Calculated properties

DFT (LDA) gives P substituting for N in Ca3GaN [Pm-3m] (1 in 7) a substitution energy of 1.33 eV.

DFT-r2SCAN gives a neutral V vacancy (site 3 of 3) in KV5S8 [C2/m] (28-atom cell) a total magnetic moment per cell of 15 μB and a maximum atom-resolved spin moment of 1.735 μB.

DFT-HSE06 predicts that Cd3S2Te [Imm2, no. 44] has a ΔE_f of -0.70 eV per atom.

PBEsol+U gives a S-on-O substitution (next to 1 P) in serrabrancaite (H2MnPO5) (1 in 20) (remark: not the ground state) a total magnetic moment per cell of 16 μB and a maximum atom-resolved spin moment of 3.991 μB.

TM predicts that SnTi2TaS8 [C2/m, no. 12] has a mean density of states in a window of roughly ±0.4 eV centred on E_F of 0.372 states/eV per atom.

DFT-r2SCAN predicts that a neutral Cl vacancy in CsClF2 [Pnnm] (32-atom cell) has an average outward relaxation of the first-neighbor shell around the defect of 0.644 Å and a max. displacement of host atoms of 0.645 Å.

DFT-HSE06 predicts that a (010)-oriented surface of Ag2SiSe3 [P21/c, no. 14] (3.4 Å film) has a computed E_g of 2.78 eV.

DFT-r2SCAN gives a neutral H interstitial in MoW3 [P4/mmm, no. 123] (32-atom cell) a max. displacement of host atoms of 0.067 Å.

DFT-HSE06 predicts that B2 nickel monoaluminide has a mean density of states in a window of roughly ±0.4 eV centred on E_F of 0.320 states/eV per atom.

DFT-r2SCAN gives a Cd-on-Au substitution (11-fold site) in Ag7Au4 [P-6m2, no. 187] (1 in 16) a mean density of states in a window of roughly ±0.4 eV centred on E_F of 0.277 states/eV per atom.

DFT-HSE06 predicts that the (110) surface of Ag2GeTe3 [Cmc21] (13.2 Å film) has a computed E_g of 1.20 eV. When bulk Ag2GeTe3 (phase not stated) is measured, the band gap is 0.25 eV (thermal gap, transport).

DFT-r2SCAN predicts that a (111)-oriented surface of Ir2Si [Fm-3m, no. 225] (12.9 Å film) has an electron work function of 5.26 eV.

PET-OMat-S (machine-learned potential) predicts that Fe substituting for Cu in TiCuAl4 [I4/mmm] (1 in 4) has a substitution energy of 0.05 eV.

DFT-HSE06 predicts that a neutral missing Hf atom (next to 2 C and 2 N) in Hf8C2N3 [C2/m, no. 12] (26-atom cell, from the pure elements) (remark: doubtful: it includes the strain energy of another functional's geometry) has a defect formation energy of 4.99 eV.

vdW-DF-C09 gives a Ga-on-Ni substitution in NiRh2MgN [P4/mmm, no. 123] (1 in 6) a mean density of states in a window of roughly ±0.4 eV centred on E_F of 0.561 states/eV per atom.

DFT (LDA) predicts that a Bi-on-Te substitution (site 1 of 2) in ZrAg2RbCsTe4 [P2, no. 3] (1 in 16) (remark: doubtful: it includes the strain energy of another functional's geometry) has a substitution energy of 1.88 eV.

DFT-HSE06 predicts that a (11-20)-oriented surface of Ta2LiNaS4 [P-3m1, no. 164] (8.3 Å film) has an E_vac − E_VBM of 3.87 eV.

DFT-HSE06 gives the (11-20) surface of Cd3ZnS4 [R3m] (8.1 Å film) a mean nearest-neighbour distance of 2.415 Å, a z_max − z_min of the slab's atomic positions of 6.603 Å and a minimum atomic pair distance r_min of 2.268 Å.

DFT-HSE06 predicts that a La-on-Y substitution in Zn2Ni3Y [Cmmm, no. 65] (1 in 6) has a mean density of states in a window of roughly ±0.4 eV centred on E_F of 0.430 states/eV per atom.

rVV10 gives Pt3VSe6Te2 [P-3m1, no. 164] a mean density of states in a window of roughly ±0.4 eV centred on E_F of 0.495 states/eV per atom, a spin polarization around the Fermi energy of 47.57 % and a maximum atom-resolved spin moment of 1.648 μB.

HSE12s predicts that an In-on-Zn substitution (next to 4 Ag and 8 Zn) in Zn5Ag4 [I4/mmm, no. 139] (1 in 15) has a mean density of states in a window of roughly ±0.4 eV centred on E_F of 0.212 states/eV per atom.

DFT-r2SCAN predicts that Ga3In3S8 [Imm2, no. 44] has an a of 7.357 Å, a unit-cell parameter b of 7.736 Å and a cell length c of 10.56 Å.

DFT (LDA) gives CdVTaBr6 [Cm, no. 8] a mean density of states in a window of roughly ±0.4 eV centred on E_F of 0.353 states/eV per atom, a spin polarization around the Fermi energy of 64.45 % and a maximum atom-resolved spin moment of 1.394 μB.

PBEsol+DMFT gives MnRhPt6 [I4/mmm] a max. long-lived d moment (PM state) of 4.154 μB and a maximum instantaneous local moment of a d shell of 4.239 μB.